Task: estimate the r²SCAN result for LaNiGe in Pnma.
Answer: bulk modulus 77 GPa

Q: What does r²SCAN give for Li2EuYbH6 in P4/mmm?
A: The bulk modulus is 52 GPa.